## monoclinic KNaBi2Ti2O8(100) surface in P2_1, against: CdTe
band alignment (HSE06, as a correction to r2SCAN+rVV10) results
conduction-band discontinuity with respect to CdTe (HSE06 hybrid functional, lowest-energy surface): 3.26 eV
E_v(CdTe) − E_v (HSE06, lowest-energy facet): -0.91 eV
HSE06 limiting barrier height for carriers from CdTe: -0.91 eV

## monoclinic MgSnO2(OH)2(001) surface in P2_1/c, against: CdTe
band alignment (HSE06, as a correction to r2SCAN+rVV10) results
conduction-band discontinuity with respect to CdTe (HSE06 hybrid functional, lowest-energy surface): 1.27 eV
E_v(CdTe) − E_v (HSE06, lowest-energy facet): 1.84 eV
HSE06 limiting barrier height for carriers from CdTe: 1.27 eV

## trigonal Zn4Ta2O9(0001) surface in P-3c1, against: CdTe
band alignment (HSE06, as a correction to r2SCAN+rVV10) results
conduction-band discontinuity with respect to CdTe (HSE06 hybrid functional, lowest-energy surface): 1.90 eV
E_v(CdTe) − E_v (HSE06, lowest-energy facet): 1.28 eV
HSE06 limiting barrier height for carriers from CdTe: 1.28 eV